DFT results

Formula & Space group & Case & Method & Remark & Result \\
\hline
w-AlN & - & P$_{Al}$, net magnetization 1 μB (q = -3), 0 μB (q = -4) & DD-r2SCAN & one charge is never the lowest (negative U); an unsure charge correction & mass-weighted structural difference ΔQ = (Σ m$_{i}$ ΔR_i²)^½ between charge states -3 and -4 1.49 amu^½ Å; maximum atomic displacement between charge states -3 and -4 0.21 Å \\
(Mg, Ta)-codoped t-Hf$_{0.5}$Zr$_{0.5}$O$_{2}$ (P42/nmc) with dopants on 6.25% and 12.5% of cation sites, respectively & - & zero pressure, one Hf$_{13}$Zr$_{13}$Ta$_{4}$Mg$_{2}$O$_{64}$ SQS & LDA & the same calculation in r2SCAN+rVV10 missed its lab check; the tetragonal cell is distorted, and is tetragonal only on average & mean static k value at fixed strain 40.1; minimum principal value of the static relative permittivity tensor at fixed strain 20.4; intermediate principal clamped static permittivity ε^S 45.6; maximum principal value of the clamped static dielectric tensor (constant strain) 54.3 \\
α-Ga$_{2}$O$_{3}$ (R-3c) doped with Nb on 3.12% of the Ga sites (1.3×10²¹ cm⁻³) & - & neutral dopants in a periodic supercell, undoped r2SCAN lattice parameters, without SOC & r²SCAN & not checked against measurements; one dopant per cell can't show mixed charge states; dopant states pin the Fermi level, so the carrier count is an estimate & number of free electrons per dopant atom 0.12 \\
Si on Mo's site in amorphous Mo2C & - & mean over sites & r²SCAN & a learned potential made the glass & Bader partial charge of silicon 0.05 e; volume of the Bader basin of Si 13.2 Å³; magnetic moment of Si 0 Bohr magnetons; d$_{NN}$ of Si 2.20 Å \\
zinc-blende InP & F$\bar{4}$3m & Au$_{In}$, charge +1, spin 3/2, about Td symmetry, nucleus: In with 4 P at 2.55 to 2.59 Å, 4.14 Å from the atom with the most spin, mean of 12 alike & r2SCAN on HSE06 geometries & the ground state is unsure & N↑ − N↓ in the atom's Voronoi cell 0.012 electrons \\
W2C & P-31m & interstitial Sn & RPBE on r2SCAN geometries & not checked against measurements; a lower, disordered structure isn't counted & dissolution energy of Sn, referenced to bulk Sn 8.19 eV \\
Langmuir–Hinshelwood step Ru(acac)3* + H* → Ru(acac)2* + Hacac* over Ru(10$\bar{1}$5) & - & Hacac: acetylacetone (enol), acac: acetylacetonate & rev-vdW-DF2 & this method missed its lab check; the path may rise further; the barrier may be far too high, as the path may not begin at the reactant's lowest pose; only an estimate, as no saddle converged & E$_{TS}$ − E$_{IS}$, with the reactants adsorbed separately as the initial state 0.50 eV \\
an O vacancy with added N near the interface of Al2O3 on GaN(0001) & - & 1.1 Å into the amorphous Al2O3 from interface 2, the N face, (000-1), of GaN against Al2O3 & r²SCAN & one site in one model; the same calculation in HSE06 missed its lab check & 0/-1 trap level above the GaN valence band edge 1.41 eV \\